Yttrium-site barium in yttrium aluminum garnet (Al5Y3O12) was studied in r2SCAN with HSE06 band edges (remark: a further charge may be stable; this method missed its lab check), where its upper limit of the stable charge-state range equals 0.00 e and its lowest stable charge state q equals -1 e.
Sb on Mg's site in MgZnSe2 (P-4m2) (an ordered alloy) was studied in r2SCAN+rVV10 with HSE06 band edges (remark: a charge may not be stable), where its upper limit of the stable charge-state range equals 3 e.
An interstitial nitrogen atom in zincblende InP (F-43m, cubic) was studied in HSE06 (remark: a lower state may be missing; a charge may not be stable; this method missed its lab check), where its upper limit of the stable charge-state range equals 2 e.
Within DD-RSH-CAM, aluminum-site calcium in AlGaSb2 (P-4m2, tetragonal) (ordered alloy) (remark: this method missed its lab check) is found to have an upper limit of the stable charge-state range of 0.00 e and a lowest stable charge state q of -1 e.
Oxygen-site selenium in cubic TiSrO3 was studied in HSE06 (remark: a further charge may be stable), where its upper limit of the stable charge-state range equals 4 e and its lowest stable charge state q equals 0.00 e.
Within DD-RSH-CAM, germanium-site palladium in Ge4SeS3 (P-1, triclinic) (ordered alloy, Wyckoff position 2i with 2 S and 1 Se neighbors at an average distance of 2.48 Å) is found to have an upper limit of the stable charge-state range of 0.00 e and a lowest stable charge state q of -2 e.
Si on P's site in InAl3P4 (P-43m) (an ordered alloy) was studied in DD-RSH-CAM (remark: this method missed its lab check), where its upper limit of the stable charge-state range equals 1 e and its lowest stable charge state q equals -1 e.
Zinc-site cobalt in ZnMgO2 (Pmc2_1, orthorhombic) (ordered alloy) was studied in DD-RSH-CAM (remark: a charge may not be stable; a further charge may be stable; this method missed its lab check), where its upper limit of the stable charge-state range equals 2 e.